DFT results

Q: What does PET-OMAD-S (machine-learned potential) give for trigonal TaRe2MoP4 in P3m1?
A: The lowest ω_opt(Γ) (< 0 if imaginary) is 88.35 cm^-1.

Task: estimate the DFT-HSE06 result for cubic GdPd2In in Fm-3m (-1% biaxial strain parallel to (001)).
Answer: lowest ω_opt(Γ) (< 0 if imaginary) 63.59 cm^-1

Q: What does DFT-r2SCAN give for rhombohedral LiNi2IO6 in R3?
A: The lowest ω_opt(Γ) (< 0 if imaginary) is 175.7 cm^-1.

Task: estimate the DFT-r2SCAN result for FrCsAt2 in P4/mmm (+0.8% biaxial strain in the (001) plane).
Answer: lowest ω_opt(Γ) (< 0 if imaginary) 28.27 cm^-1, orientationally averaged electronic relative permittivity εr,∞ 3.420, long-wavelength refractive index n∞ averaged over polarisation directions 1.849 and birefringence (ne − no) -0.001

Task: estimate the DFT-PBEsol result for rhombohedral TiTaC2 in R3m.
Answer: lowest ω_opt(Γ) (< 0 if imaginary) 189.2 cm^-1

Q: What does DFT-HSE06 give for orthorhombic Cs3VO4 (cesium orthovanadate) in Imm2?
A: The lowest ω_opt(Γ) (< 0 if imaginary) is 27.73 cm^-1.

Task: estimate the DFT-PBEsol result for hexagonal MoN (molybdenum mononitride) in P6_3/mmc (+1.2% biaxial strain parallel to (10-10)).
Answer: lowest ω_opt(Γ) (< 0 if imaginary) 107.0 cm^-1

Q: What does vdW-DF-C09 give for trigonal IrSF in P3m1 (pressure: 6 GPa)?
A: The lowest ω_opt(Γ) (< 0 if imaginary) is 278.0 cm^-1.

Q: What does DFT-r2SCAN give for triclinic Ti5Mo in P-1?
A: The lowest ω_opt(Γ) (< 0 if imaginary) is 115.0 cm^-1.

Task: estimate the MACE-MPA-0 (machine-learned potential) result for tetragonal FeIr2Al3 in P4/mmm.
Answer: lowest ω_opt(Γ) (< 0 if imaginary) 90.12 cm^-1

Task: estimate the PET-MAD-S 1.6 (machine-learned potential) result for rhombohedral Zr2In2N in R-3m.
Answer: lowest ω_opt(Γ) (< 0 if imaginary) 55.85 cm^-1

Q: What does DFT-PBEsol give for tetragonal Y2ZrInO in P4/mmm?
A: The lowest ω_opt(Γ) (< 0 if imaginary) is 101.0 cm^-1, the 300 K lattice-scattering resistivity in the basal plane is 42.80 uOhm cm, the e-ph resistivity at room temperature (I ∥ c) is 61.29 uOhm cm, the electron-phonon coupling parameter is 0.467 and the electron mean free path at room temperature is 4.538 nm.

Task: estimate the DFT-PBEsol result for tetragonal BaMgAl in I4/mmm.
Answer: lowest ω_opt(Γ) (< 0 if imaginary) 68.17 cm^-1

Q: What does DFT-HSE06 give for SrAg5 in F-43m (at 1.5 GPa)?
A: The lowest ω_opt(Γ) (< 0 if imaginary) is 53.31 cm^-1.

Task: estimate the DFT-r2SCAN result for cubic CrPdNi4 in F-43m (remark: not the ground state).
Answer: lowest ω_opt(Γ) (< 0 if imaginary) 39.29 cm^-1

Task: estimate the HSEsol result for TiTa2C2 in Immm.
Answer: lowest ω_opt(Γ) (< 0 if imaginary) 168.4 cm^-1